film of PdSn4 on β-Ga2O3 (100) / r2SCAN meta-GGA / interface energy E_int 1.15 J m⁻²
P-6m2 GaSe(0001) on P63/mmc WSe2(0001) / r²SCAN+rVV10 (remark: this method missed its lab check) / valence band offset Ev(GaSe) − Ev(WSe2) -0.34 eV / conduction band offset Ec(GaSe) − Ec(WSe2) -0.01 eV
P-3m1 Cs2PtC2(10-10) on R-3m RbYS2(10-14) / r²SCAN+rVV10 / work of separation (WoS) 0.22 J m⁻² / shortest distance across the interface 3.45 angstrom / interface dipole (ID) -0.80 eV
film of WSi2 on Si (110), with segregated Ag / r²SCAN with HSE06 band edges (remark: this method failed its lab check) / Schottky barrier to the conduction band 0.57 eV / Schottky barrier to the valence band 0.55 eV
orthorhombic Sb2Se3 (100) deposited on cubic Li3NbO4 (110) / r²SCAN+rVV10 / work of separation (WoS) 0.28 J m⁻² / shortest distance across the interface 2.26 angstrom / interface dipole (ID) 0.62 eV
cubic TmMg (100) deposited on tetragonal ZrO2 (001) / r²SCAN+rVV10 (remark: this method failed a lab check: work of separation) / work of separation (WoS) 3.14 J m⁻²
cubic Ir (100) deposited on TiO2 (112) [I4_1/amd] / r²SCAN+rVV10 (remark: this method failed a lab check: work of separation) / work of separation (WoS) 1.65 J m⁻²
a-ZrO2–Cu interface / r2SCAN meta-GGA (remark: a learned potential made the glass; this method failed a lab check: effective work function on HfO₂) / Φm,eff 4.070 eV
Fd-3m MgCu2(100) on P42/mnm MnF2(100) / r²SCAN+rVV10 with HSE06 band edges (remark: this method failed a lab check: a barrier's change between two metals on one substrate) / Schottky barrier to the conduction band 2.37 eV / Schottky barrier to the valence band 2.45 eV
film of Pb on CdTe (001) / r²SCAN with HSE06 band edges (remark: this method failed a lab check: a barrier's change between two contacts on one III–V crystal; this method failed a lab check: a barrier's change between two nitrides or other such compounds on Si or Ge) / Schottky barrier to the conduction band 0.28 eV / Schottky barrier to the valence band 0.96 eV [measured: Pb on CdTe: Schottky barrier for electrons 0.68 eV (300 K, n-type, highest reported value)]
tetragonal AlInAs2 (001) [zincblende (100)]/cubic GaAs (100), lattice match 2 / HSE06 hybrid DFT (remark: not checked against measurements) / valence band offset Ev(AlInAs2) − Ev(GaAs) -0.18 eV / conduction band offset Ec(AlInAs2) − Ec(GaAs) -0.10 eV
film of MoSi2 on GaN (0001) / r2SCAN meta-GGA / interface energy E_int 1.93 J m⁻²